DFT results

Within transition-state theory on rev-vdW-DF2//r2SCAN+rVV10, the reaction OH* + pyrrole → NC4H4* + H2O on a-Al₂O₃ (7.2 OH/nm²) (1.11 nm² cell, gas at 10 Pa) (remark: not checked against measurements; one patch of a glass that a learned potential made; other bonds change too; the slab has a lower form) is found to have a Arrhenius activation energy of desorption of the gaseous product (250 °C) of 0.84 eV and a log10 of the rate constant of desorption of the gaseous product in s⁻¹ (250 °C) of 8.3.